VIr in I41/amd, on the lattice of TaIr by r2SCAN → N(E) within ~0.2 eV of EF 0.988 states/eV per atom, average Fermi velocity 2.807 10⁵ m/s, ħω_p (directional average) 4.275 eV, basal-plane Drude plasma energy ħω_p 4.385 eV, intraband plasma frequency ωp (E ∥ c) 4.047 eV, mean ρ0 × λ over crystal directions 10.67 10⁻¹⁶ Ω m²
orthorhombic NbIr in Cmmm by optB86b-vdW → N(E) within ~0.2 eV of EF 0.786 states/eV per atom, average Fermi velocity 4.413 10⁵ m/s
cubic Co₃NiAl₄ in Im-3m by PBEsol → N(E) within ~0.2 eV of EF 0.586 states/eV per atom, degree of spin polarisation around EF 22.34 %, maximum local spin moment 0.236 Bohr magnetons
cubic MnCo in Pm-3m by WC → N(E) within ~0.2 eV of EF 0.887 states/eV per atom, average Fermi velocity 3.230 10⁵ m/s, degree of spin polarisation around EF 82.19 %, maximum local spin moment 2.739 Bohr magnetons
VReS3Se in P3m1 by vdW-DF2 (remark: doubtful: a missing or small moment may come from starting with too little spin, or none) → N(E) within ~0.2 eV of EF 1.119 states/eV per atom
orthorhombic TiGe in Pnma by HSE06 → N(E) within ~0.2 eV of EF 0.199 states/eV per atom
2Ha-TaSe₂, shear strain of +3.38% between the [1-100] and [0001] directions by N12 → N(E) within ~0.2 eV of EF 0.807 states/eV per atom
Y3Ni2Ag in P4/mmm by PBEsol → N(E) within ~0.2 eV of EF 0.745 states/eV per atom, Voigt–Reuss–Hill shear modulus 35.89 GPa, Young's modulus E in the Hill approximation 94.50 GPa, single-crystal elastic constant C11 137.6 GPa, single-crystal elastic constant C12 57.24 GPa, single-crystal elastic constant C13 61.92 GPa
trigonal BaYCu₂Ge₂ in P-3m1 by PBEsol → N(E) within ~0.2 eV of EF 0.426 states/eV per atom, Voigt–Reuss–Hill shear modulus 41.55 GPa, Young's modulus E in the Hill approximation 103.8 GPa, single-crystal elastic constant C11 150.1 GPa, single-crystal elastic constant C12 28.63 GPa, single-crystal elastic constant C13 44.51 GPa
tetragonal Hf₂ZnGa in P4/mmm by SCAN → N(E) within ~0.2 eV of EF 0.686 states/eV per atom, average Fermi velocity 3.888 10⁵ m/s
tetragonal PtPd₂Cd in P4/mmm, lattice parameters set to PtPd₂In values by LDA → N(E) within ~0.2 eV of EF 0.886 states/eV per atom, average Fermi velocity 3.668 10⁵ m/s
BaLiSn in P63/mmc by r2SCAN (remark: doubtful: it relaxed to a cell whose proportions differ from the given one's by over 8%) → N(E) within ~0.2 eV of EF 1.473 states/eV per atom, Voigt–Reuss–Hill shear modulus 7.97 GPa, Young's modulus E in the Hill approximation 21.53 GPa, single-crystal elastic constant C11 43.57 GPa, single-crystal elastic constant C12 18.09 GPa, single-crystal elastic constant C13 22.62 GPa
ZnPt2Si2 in C2/m by HSE06 → N(E) within ~0.2 eV of EF 0.223 states/eV per atom
tetragonal InBi in I4/m by HSE06 → N(E) within ~0.2 eV of EF 0.454 states/eV per atom
ZrNbV2N4 in Pmm2 by AM05 → N(E) within ~0.2 eV of EF 0.481 states/eV per atom
trigonal Sc₂CH₂ in P-3m1, +0.5% biaxial strain parallel to (0001) by rMS-RPBEl → N(E) within ~0.2 eV of EF 0.118 states/eV per atom, E_strain 0.374 meV atom⁻¹, ⟨σ∥⟩ (tension positive) 1.355 GPa